DFT results

[GFN1-xTB (tight binding)] GeSi4 (R3m), +3% uniaxial strain along [11-20], other dimensions held: energy relative to the unstrained cell = 8.612 meV/atom, uniaxial stress, positive in tension = 3.949 GPa
[r²SCAN+D4] demicheleite-(I) (BiSI), +3% strain applied along the [010] axis: energy relative to the unstrained cell = 3.972 meV/atom, uniaxial stress, positive in tension = 1.326 GPa
[PET-OMat-S (machine-learned potential)] hexagonal Ba3C (P63/mcm, #193), (0001) in-plane biaxial strain of -1%: energy relative to the unstrained cell = 0.887 meV/atom, mean in-plane stress, positive in tension = -0.209 GPa
[DFT-PBE] tetragonal InAgTe2 (P-421m, #113), (100) in-plane biaxial strain of +3%: energy relative to the unstrained cell = 6.688 meV/atom, mean in-plane stress, positive in tension = 1.139 GPa
[PET-OMat-S+D3(BJ) (machine-learned potential)] trigonal ScInN2 (P3m1, #156), (0001) in-plane biaxial strain of -1.5%: energy relative to the unstrained cell = 4.699 meV/atom, mean in-plane stress, positive in tension = -3.408 GPa
[MACE-MPA-0 (machine-learned potential)] cubic Al2AsSb (F-43m, #216), (001) in-plane biaxial strain of -1.5%: energy relative to the unstrained cell = 2.934 meV/atom, mean in-plane stress, positive in tension = -1.198 GPa
[MACE-MPA-0 (machine-learned potential)] rutile-type VF2, (001) in-plane biaxial strain of -1%: energy relative to the unstrained cell = 0.879 meV/atom, mean in-plane stress, positive in tension = -1.115 GPa
[MACE-MPA-0 (machine-learned potential)] SnSi4 (R3m), +1.5% biaxial strain in the (0001) plane: energy relative to the unstrained cell = 4.642 meV/atom, mean in-plane stress, positive in tension = 2.101 GPa
[RPBE] monoclinic Ni2GeSi (P21/m, #11), (100) in-plane biaxial strain of -0.8% (remark: doubtful): energy relative to the unstrained cell = 0.819 meV/atom
[MACE-MPA-0 (machine-learned potential)] InAs, (001) in-plane biaxial strain of -3%: energy relative to the unstrained cell = 9.409 meV/atom, mean in-plane stress, positive in tension = -1.722 GPa
[GFN1-xTB (tight binding)] tetragonal AlGa2P3 (I-4m2, #119), (001) in-plane biaxial strain of +2%: energy relative to the unstrained cell = 5.473 meV/atom, mean in-plane stress, positive in tension = 1.943 GPa
[PET-OMat-S (machine-learned potential)] Ba2SnTiO6 (P4/mmm), +3% shear strain between [100] and [001]: energy relative to the unstrained cell = 3.960 meV/atom, shear stress = 3.042 GPa
[PET-MAD-S 1.6 (machine-learned potential)] zinc-blende SiGe, (110) in-plane biaxial strain of +1.2%: energy relative to the unstrained cell = 3.466 meV/atom, mean in-plane stress, positive in tension = 2.042 GPa
[PET-OMat-S (machine-learned potential)] monoclinic VW4Ge3Si7 (Cm, #8), (100) in-plane biaxial strain of -3.6%: energy relative to the unstrained cell = 57.34 meV/atom, mean in-plane stress, positive in tension = -19.50 GPa
[DFT-PBE] rhombohedral ScAlN2 (R-3m, #166), +1% equibiaxial strain in (10-10), other strain components zero (remark: doubtful: it includes the strain energy of another functional's geometry): energy relative to the unstrained cell = -4.199 meV/atom
[DFT-PBEsol] sylvanite (AuAgTe4), (100) in-plane biaxial strain of -3% (remark: doubtful): energy relative to the unstrained cell = 10.54 meV/atom
[MACE-MPA-0 (machine-learned potential)] trigonal MgCd2ZnO4 (P3m1, #156), (11-20) in-plane biaxial strain of -1%: energy relative to the unstrained cell = 1.313 meV/atom, mean in-plane stress, positive in tension = -1.424 GPa
[DFT-PBEsol] wurtzite CdSe, +1.6% equibiaxial strain in (0001), other strain components zero: energy relative to the unstrained cell = 4.408 meV/atom, mean in-plane stress, positive in tension = 1.758 GPa
[rev-vdW-DF2] Hf2TiS3Se3, sheet, +2% biaxial strain in its plane: energy relative to the unstrained cell = 8.517 meV/atom, mean in-plane stress, positive in tension = 1.725 N/m
[DFT-r2SCAN] trigonal InGaAs2 (P3m1, #156), (0001) in-plane biaxial strain of -0.8%: energy relative to the unstrained cell = 1.444 meV/atom, mean in-plane stress, positive in tension = -1.149 GPa
[MEAM (force field)] MnCo4Ni3 (P-4m2), +2% uniaxial strain along [001], other dimensions held: energy relative to the unstrained cell = 3.521 meV/atom, uniaxial stress, positive in tension = 4.983 GPa
[PET-OMat-S (machine-learned potential)] TiVSi4 (Amm2), +2.4% biaxial strain in the (010) plane: energy relative to the unstrained cell = 9.285 meV/atom, mean in-plane stress, positive in tension = 4.727 GPa
[DFT-PBEsol] InGaSSe, sheet, +1.5% biaxial strain in its plane: energy relative to the unstrained cell = 3.182 meV/atom, mean in-plane stress, positive in tension = 1.167 N/m
[PBE+D3(BJ)] trigonal Al4Te2SeS (P3m1, #156), (0001) in-plane biaxial strain of +0.8%: energy relative to the unstrained cell = 0.982 meV/atom, mean in-plane stress, positive in tension = 0.761 GPa